With HSE06, we obtain for the (010) face of CuPS (#62) (thickness t = 8.8 Å) (remark: doubtful: it includes the strain energy of another functional's geometry) a surface energy of 0.54 J/m². With LDA, we obtain for the (11-20) face of IrCo$_2$Ni (#187) (thickness t = 6.5 Å) (remark: doubtful: it includes the strain energy of another functional's geometry) a surface energy of 3.35 J/m². With LDA, we obtain for the (100) surface of Ba3Al2GeSi (Imm2) (10.7 Å film) (remark: doubtful: it includes the strain energy of another functional's geometry) a surface energy of 1.00 J/m². Calculations on the (100) face of KPdH (#63) (thickness t = 8.2 Å) with PBEsol yield a surface energy of 0.34 J/m². With HSE06, we obtain for the (110) face of Y$_4$AuAl$_3$ (#123) (thickness t = 5.0 Å) (remark: doubtful: it includes the strain energy of another functional's geometry) a surface energy of 1.11 J/m². With PBEsol, we obtain for the (11-20) face of BaSrPtSi (#160) (thickness t = 4.3 Å) a surface energy of 0.66 J/m². With r²SCAN+rVV10, we obtain for the (100) face of BeCdSn$_2$As$_4$ (#82) (thickness t = 8.7 Å) (remark: doubtful: it includes the strain energy of another functional's geometry) a surface energy of 0.94 J/m². With r²SCAN, we obtain for the (10-10) face of YNi$_2$Ge (#194) (thickness t = 7.0 Å) a surface energy of 1.98 J/m². Calculations on the (100) surface of CaRhBi (Pnma) (3.6 Å film) with r²SCAN yield a surface energy of 0.73 J/m². Calculations on the (110) face of BeGeSb$_2$ (#122) (thickness t = 10.3 Å) with LDA (remark: doubtful: it includes the strain energy of another functional's geometry) yield a surface energy of 0.87 J/m². With BEEF-vdW, we obtain for the (100) surface of ScBiS3 (P21/m) (6.1 Å film) (remark: doubtful: it includes the strain energy of another functional's geometry) a surface energy of 0.38 J/m². Calculations on the (110) face of plattnerite (PbO$_2$) (thickness t = 3.5 Å) with SevenNet-l3i5 (machine-learned potential) yield a surface energy of 0.91 J/m².